1. LiMgAlF6 in P2, species: Li: r²SCAN energy released upon reaction with solid Li 1.16 eV per atom, first-step mass gain due to Li uptake 4.0 %